Computed values

At the r2SCAN on r2SCAN+rVV10 geometries level, a surface Hf atom (bonded to 6 O, and to F of the adsorbate; 1.1 Å below the adsorbate-free surface's top heavy atom) beside intact adsorbed XeF2 on surface-hydroxylated m-HfO2(001) (7.6 OH_br/nm²) (areal coverage of 0.95 per square nanometer) (remark: at best metastable, as a reacted form is lower) shows a Bader charge of Hf (ground state) of 2.64 e and a Bader charge of Hf (with the core hole, counting its charge) of 2.81 e.
At the r2SCAN meta-GGA level, the (P_Si–Vac_O) defect complex in hafnon (hafnium silicate) (charge +1, atom: Hf with 7 O at 2.04 to 2.25 Å, 2.2 Å from the defect) shows a Bader charge of Hf (ground state) of 2.69 e and a change in the Bader charge of Hf (from the perfect crystal) of -0.05 e.